{"formula": "the gas-phase reaction Ga(CF3)Cl2 → Ga(CF3)Cl + Cl", "xc": "ωB97M-V//PBE0-D3(BJ) in PySCF", "remark": "not checked against measurements", "DH_298 (bond dissociation enthalpy) [kJ mol⁻¹]": 416.2}
{"formula": "gas-phase reaction Pd(iPr-fmd)2 → Pd(iPr-fmd) + iPr-fmd", "case": "iPr-fmd: N,N'-diisopropylformamidinato", "xc": "PBE0-D3(BJ)", "remark": "not checked against measurements", "DH_298 (bond dissociation enthalpy) [kJ mol⁻¹]": 320.1, "reaction entropy at 298 K and 1 bar [J/(mol K)]": 242}
{"formula": "gas-phase reaction Mg(NiPr2)2 → Mg(NiPr2) + NiPr2", "xc": "ωB97M-V//PBE0-D3(BJ)", "remark": "not checked against measurements", "DH_298 (bond dissociation enthalpy) [kJ mol⁻¹]": 314.9, "reaction Gibbs energy, ΔrG, at T = 298 K and p = 1 bar [kJ mol⁻¹]": 257, "reaction Gibbs energy, ΔrG, at T = 500 K and p = 1 bar [kJ mol⁻¹]": 214, "reaction Gibbs energy, ΔrG, at T = 700 K and p = 1 bar [kJ mol⁻¹]": 171}
{"formula": "the gas-phase reaction InH2(NiPr2) → InH2 + NiPr2", "xc": "ωB97M(2)//PBE0-D3(BJ)", "remark": "not checked against measurements", "DH_298 (bond dissociation enthalpy) [kJ mol⁻¹]": 271.7}
{"formula": "gas-phase reaction ZnMe(OtBu) → ZnMe + OtBu", "xc": "ωB97M(2)//PBE0-D3(BJ)", "remark": "not checked against measurements", "DH_298 (bond dissociation enthalpy) [kJ mol⁻¹]": 383.5}
{"formula": "gas-phase reaction AlH3(NHMe2) → AlH3 + HNMe2", "xc": "ωB97M-V//PBE0-D3(BJ)", "remark": "this method missed its lab check", "DH_298 (bond dissociation enthalpy) [kJ mol⁻¹]": 134.3, "reaction Gibbs energy, ΔrG, at T = 298 K and p = 1 bar [kJ mol⁻¹]": 91, "reaction Gibbs energy, ΔrG, at T = 500 K and p = 1 bar [kJ mol⁻¹]": 62, "reaction Gibbs energy, ΔrG, at T = 700 K and p = 1 bar [kJ mol⁻¹]": 33}
{"formula": "gas-phase reaction SnMe3(NSi2H6) → SnMe3 + NSi2H6", "case": "NSi2H6: disilylamido", "xc": "ωB97M(2)//PBE0-D3(BJ)", "remark": "not checked against measurements", "DH_298 (bond dissociation enthalpy) [kJ mol⁻¹]": 377.7}
{"formula": "gas-phase reaction MnCp(CO)2(SMe2) → MnCp(CO)(SMe2) + CO", "xc": "ωB97M-V//PBE0-D3(BJ)", "remark": "this method missed its lab check; unsure, as CCSD(T) disagrees", "DH_298 (bond dissociation enthalpy) [kJ mol⁻¹]": 149.4, "reaction Gibbs energy, ΔrG, at T = 298 K and p = 1 bar [kJ mol⁻¹]": 94, "reaction Gibbs energy, ΔrG, at T = 500 K and p = 1 bar [kJ mol⁻¹]": 56, "reaction Gibbs energy, ΔrG, at T = 700 K and p = 1 bar [kJ mol⁻¹]": 19}